{"formula": "Mg3ZnO4", "sg": "P4/mmm", "case": "N substituting for O (site 3 of 3), under +1.6% of biaxial strain in the (001) plane, 1 in 16", "xc": "r2SCAN+D4", "calculated widest gap near the Fermi level [eV]": 1.966, "calculated gap between filled and empty levels [eV]": 0.234}
{"formula": "YLuO3", "sg": "R3c", "xc": "DFT-r2SCAN", "remark": "doubtful", "hole mass (harmonic mean over directions) [m_e]": 2.333}
{"formula": "CrMoO6", "sg": "Pm", "xc": "PBE+U", "remark": "doubtful: it includes the strain energy of another functional's geometry", "energy of mixing from CrO3 and MoO3 in the Ama2 structure [meV/atom]": 8.501}
{"formula": "MnP", "sg": "Pnma", "case": "(001) surface, 5.8 Å film", "xc": "DFT-PBEsol", "density of states within about 0.2 eV of the Fermi level [states/eV per atom]": 0.780, "spin polarisation near the Fermi level [%]": -20.39, "largest spin moment on one atom [μB]": 2.045}
{"formula": "willemite-II Si3N4", "case": "neutral nitrogen-site vacancy, 28 atoms per supercell", "xc": "DFT (LDA)", "net spin moment of the cell [μB]": 1, "largest spin moment on one atom [μB]": 0.188}
{"formula": "BaHfNi4Al6", "sg": "P6/mmm", "xc": "DFT-PBEsol", "density of states within about 0.4 eV of the Fermi level [states/eV per atom]": 0.587}
{"formula": "Ta2NbSi6", "sg": "C222", "xc": "vdW-DF-C09", "remark": "doubtful: it includes the strain energy of another functional's geometry", "energy of formation [eV/atom]": -0.57}
{"formula": "ordered InSbSe1.5Te1.5", "sg": "Cm", "case": "nanosheet, 1 monolayer", "xc": "HSE06@PBE", "electron affinity [eV]": 4.74}
{"formula": "ordered Ga0.5Al0.5N", "sg": "R3m", "case": "cadmium atom occupying an aluminum lattice site, 1/7 substitution", "xc": "DFT-PBEsol", "net spin moment of the cell [μB]": 1, "largest spin moment on one atom [μB]": 0.225}
{"formula": "InGa5As6", "sg": "P1", "case": "neutral gallium-site vacancy (site 4 of 5), 24 atoms per supercell", "xc": "MS2", "remark": "doubtful: the moment doesn't fit the electron count, so bands are partly filled on this k-mesh", "net spin moment of the cell [μB]": 0.545, "largest spin moment on one atom [μB]": 0.091}
{"formula": "Ti5C2N3", "sg": "Immm", "xc": "MACE-MPA-0 (machine-learned potential)", "bulk modulus [GPa]": 280}
{"formula": "As2Te3", "sg": "C2/m", "case": "nanosheet, 2-layer-thick film", "xc": "PBEsol+D3", "electron affinity [eV]": 4.25}